{"compound": "amorphous HfO2 with 6.7 OH/nm²", "system": "full inhibitor layer of pyridine (bound by pyridine → pyridine*), 1.19 nm² cell, 1.7 molecules per nm²", "method": "optB88-vdW//r2SCAN+rVV10", "remark": "r2SCAN+rVV10 missed its lab check on layers' densities and losses; one more molecule would fit; one patch of a glass that a learned potential made; this layer may not form", "mean reaction energy per molecule [eV]": -1.16, "reaction energy of putting back the most weakly held molecule [eV]": -0.91}
{"compound": "bare platinum(111)", "system": "full inhibitor layer of ethanol (bound by EtOH → C2H5O* + ½ H2), 1.67 nm² cell, 4.2 molecules per nm²", "method": "r2SCAN+rVV10", "remark": "this method missed its lab check on layers' densities and losses", "mean reaction energy per molecule [eV]": -0.63, "reaction energy of putting back the most weakly held molecule [eV]": -0.33}
{"compound": "amorphous Ta2O5 with 4.7 OH/nm²", "system": "full inhibitor layer of 3-hexyne (bound by hexyne + H* → C6H11*), 1.27 nm² cell, 3.1 molecules per nm²", "method": "ωB97M-V//r2SCAN+rVV10", "remark": "r2SCAN+rVV10 missed its lab check on layers' densities and losses; one patch of a glass that a learned potential made; the slab has a lower form; this layer may not form", "mean reaction energy per molecule [eV]": -1.80, "reaction energy of putting back the most weakly held molecule [eV]": -1.84}
{"compound": "bare W(110)", "system": "full inhibitor layer of imidazole (bound by imidazole → C3H3N2* + ½ H2), 1.48 nm² cell, 6.1 molecules per nm²", "method": "RPBE//r2SCAN+rVV10", "remark": "r2SCAN+rVV10 missed its lab check on layers' densities and losses", "mean reaction energy per molecule [eV]": -0.30, "reaction energy of putting back the most weakly held molecule [eV]": 0.66}